DFT results

[HSE] Sc on Hf's site near the interface of monoclinic HfO2(001) on amorphous SiO2, d = 1.1 Å from interface 2 into the monoclinic HfO2 layer, site with 7 O nearest neighbours (remark: one site in one model; a metastable level; involves a charge at which the stack's own anions bond to each other; this method missed its lab check): defect level (+1/0) measured from the valence band edge of monoclinic HfO2 = 1.28 eV, (+1/0) CTL below the CBM of m-HfO2 = 4.40 eV, thermodynamic charge-state transition energy (+1/0) measured from the valence band top of amorphous SiO2 = 1.89 eV, CTL (+1/0) depth below the a-SiO2 CBM = 5.59 eV